DFT results

With r2SCAN-D4//ωB97X-D3(BJ), we obtain for gaseous FeBr2(CO)2⁻ (quartet, anion of: dibromodicarbonyliron) an electronic energy of the doublet relative to the quartet of 0.02 eV. Calculations on F interstitial migration in cubic trinickel silicide (#221) with r2SCAN+rVV10 on rescaled r2SCAN geometries (remark: not checked against measurements) yield an activation barrier for 3D migration neglecting zero-point vibrational energy of 1.07 eV and a ZPE-corrected 3D migration barrier (ZPE from r2SCAN) of 1.04 eV. Calculations on Ag in the core of the Σ13 (510)[001] STGB in FCC Cu (Cu-site substitution, solute areal density 1.02 nm⁻²) with r2SCAN + Landauer transport (remark: this method missed its lab check on pure metals' clean boundaries; may not be converged) yield a Δγ_GB (specific resistance change from the clean GB) of 0.008 fΩ m², an ASR (area-specific resistance) of 0.120 fΩ m², an average probability of electron reflection of 12.0 % and a specific Landauer conductance (per unit area) of 0.9940 ×10¹⁵ S/m². Calculations on the vacancy-B pair (Vac_O–B_Si) in quartz (silicon dioxide) (#154) (charge 0, C1 symmetry, atom: the defect's B, with 3 O as neighbours) with DFT-r2SCAN yield a largest wavenumber from the one-atom partial Hessian (rest of the lattice frozen) of 1134 cm^-1, an Einstein wavenumber along the intermediate principal axis (all other atoms fixed) of 1111 cm^-1 and a lowest vibrational wavenumber from the single-atom partial Hessian (all other atoms frozen) of 576 cm^-1. Calculations on a reaction intermediate of Ni(CO)3 + SiH4 → NiH(SiH3)(CO)3 (oxidative addition, gas phase) (in the singlet state, with the new bonds and those yet to be cleaved) with PBE0-D3(BJ)//ωB97X-D3(BJ) (remark: not checked against measurements) yield a ΔH(298 K) relative to separated reactants of -34.4 kJ mol⁻¹. With ωB97M-V//ωB97X-D3(BJ), we obtain for the pre-reaction complex of the gas-phase protolysis HfCl4 + N2H4 → Hf(NH2NH)Cl3 + HCl (spin-zero state) (remark: not checked against measurements) a ΔH(298 K) relative to separated reactants of -114.0 kJ mol⁻¹. Calculations on one HCl molecule in a-SiO2 with OH:Si = 1:6 (Si36O75H6 cell) (deepest energy well in a single cell, centered 2.8 Å from the closest atom of the undisturbed matrix, with a closest contact of 1.86 Å between H and O) with r2SCAN on r2SCAN+rVV10 geometries (remark: not checked against measurements; the glass is a bond-switching model) yield a solution energy E_sol (gas-phase reference, negative = bound) of -0.23 eV. With PBE0-D3(BJ)//ωB97X-D3(BJ), we obtain for the gas-phase dissociative ionization e⁻ + ZnEt2(OH2) → ZnEt(OH2)⁺ + C2H5 + 2 e⁻ (remark: not checked against measurements) a thermodynamic threshold (T = 0 K) of 8.23 eV. Calculations on polar orthorhombic HfO2 (space group 29) with cation-site Dy at 6.25% and compensating O vacancies on 1.56% of the O sublattice (unstressed, one Hf30Dy2O63 SQS, +P to −P along the lowest unconstrained path located, 32 f.u. switched) with HSE06 on r2SCAN+rVV10 geometries (remark: not checked against measurements) yield a barrier height for polarization switching of 61.0 meV per formula unit. With r2SCAN+rVV10, we obtain for a freestanding ZrO2 membrane with (011) faces and 10 cation layers, derived from the polar oIII polymorph (Pca2_1) (polar axis along c, clean surfaces, labeled by the as-cut polarization) (remark: not checked against measurements; the film left that phase as it relaxed, and what it became depends on the search) an excess stress per surface in the direction of the 5.27 Å cell edge (positive values tensile) of -4.73 N/m, an excess in-plane normal force per unit width per face perpendicular to the 5.27 Å cell edge (positive in tension) of 9.89 N/m and a per-face excess shear stress magnitude along the 5.27 Å cell vector of 0.02 N/m. Calculations on an O atom (bonded to 1 Ga and 3 Zn at 1.84 to 2.08 Å) in amorphous InGaZnO_x (In/Ga/Zn molar ratio 1/3/6) (no defects, quench #1) with HSE06 on r2SCAN geometries (remark: such values missed their lab check; a learned potential made the glass) yield a C_Q (e²qQ/h) of ¹⁷O of -1.43 MHz. Calculations on the dissociation step *AlH(CH3) → *AlH + *CH3 on the (110) facet of RhAl terminated by both Al and Rh with harmonic transition-state theory on rev-vdW-DF2 (remark: this method missed its lab check on barriers; the barrier may be far too high, as the path may not begin at the reactant's lowest pose) yield a log10(k_rev/s⁻¹) at 300 °C, per site at unit coverages of 8.7. With r2SCAN with HSE06 band edges, we obtain for O substituting for N in orthorhombic tritantalum pentanitride (site 8f (3 Ta, ⟨d⟩ = 2.01 Å), Δμ(O) = -3.82 eV, Δμ(N) = -1.02 eV) (remark: not checked against measurements) a ΔE_f(q = +1) with the Fermi energy at the VBM of -1.84 eV and a formation energy ΔE_f with the Fermi level at the center of the bandgap of -0.71 eV. Calculations on the reaction MoOCl4 → MoOCl3* + Cl* at a full inhibitor layer of pyridine (bound by pyridine → C5H4N* + ½ H2; 4.5 per nm²) on bare TiN(100) surface (surface cell area 1.78 nm²) with optB88-vdW//r2SCAN+rVV10 (remark: not checked against measurements; its electronic state is in doubt; the adsorbed precursor is ionized, so this holds only at about one per cell) yield an activation energy E_a referenced to the adsorbed state of 0.91 eV. Calculations on Al(C2H5)2Br* → Al(C2H5)2* + Br* on the Al-terminated Al3Ti(110) surface with harmonic transition-state theory on r2SCAN+rVV10//rev-vdW-DF2 (remark: the same calculation in rev-vdW-DF2 missed its lab check on barriers; only an estimate, as no saddle converged; a reactant or product has no intact minimum) yield a log10(k_rev/s⁻¹) at 300 °C, per site at unit coverages of 12.3. Calculations on single Mn atom on free-standing ML 1T-ZrS2 with a top-bottom S vacancy pair at the shortest possible separation with HSE06+rVV10 on r2SCAN+rVV10 geometries (remark: the same calculation in r2SCAN+rVV10 missed its lab check; includes a lasting relaxation of the sheet; the empty opening is metastable) yield an E_ads at the most favorable site, referenced to the isolated atom, positive for binding of 2.47 eV, an E_TS − E_free atom for penetration through the sheet of -0.71 eV, an energy of the most strongly bound site measured from the adatom state on the pristine sheet of -0.14 eV and an energy difference between the penetration transition state and an adatom on the pristine sheet, positive if the transition state is higher of 1.62 eV.